| compound | space group | system | functional | remark | result |
|---|---|---|---|---|---|
| Zn4SeS3 | P-43m, #215 | Si at an interstitial site (Si(i)), ordered phase of the alloy, optimal growth conditions for incorporation, Si chemical potential 0 eV relative to its elemental reference | r2SCAN with HSE06 band edges | a lower state may be missing; an unsure finite-size correction; the guest may have taken a host atom's site; not checked against measurements | E_f(q = +4, EF = E_VBM) -0.61 eV |
| InAl3As4 | P-43m, #215 | Fe at an interstitial site (Fe(i)), ordered phase of the alloy, optimal growth conditions for incorporation, Fe chemical potential 0 eV relative to its elemental reference | r2SCAN with HSE06 band edges | a lower state may be missing; an unsure finite-size correction; not checked against measurements | E_f(q = +3, EF = E_VBM) 0.68 eV |